Simulation summary

- I4Br3F [Imm2]: r²SCAN+D3(BJ) avg. distance from F to its 2 NNs 2.230 angstrom